DFT results

| Formula | Space group | System | Theory | Remark | ΔE_f [eV] |
|---|---|---|---|---|---|
| ordered TiNiCuIn0.5Al0.5 | P-4m2 | neutral titanium monovacancy (V(Ti)) (14-fold site), relative to the pure elements, supercell of 32 atoms | SG4 | doubtful: it includes the strain energy of another functional's geometry | 2.41 |
| Al2InN3 | Imm2 | neutral hydrogen interstitial (H(i)), relative to the pure elements, supercell of 54 atoms | r2SCAN | - | 2.03 |
| Mo13Nb3 | Pm-3m | neutral molybdenum monovacancy (V(Mo)) (site 4 of 4), 32-atom supercell, Mo-rich conditions | HSE06 | doubtful: it includes the strain energy of another functional's geometry | 3.93 |
| HfV3Al2C2 | P3m1 | neutral C vacancy (next to 3 Hf and 3 V), 32-atom cell, from the pure elements | SCAN+rVV10 | doubtful: it includes the strain energy of another functional's geometry | 2.84 |